First-principles data

Calculations on RbCuScF6 in P312 with DFT (r2SCAN) yield a power reflection coefficient at 589 nm of 3.745 %, a refractive index at 589 nm of 1.480, an imaginary part of the refractive index at 589 nm of 0.008, a refractive index at 193 nm of 1.503 and an imaginary part of the refractive index at 193 nm of 0.067.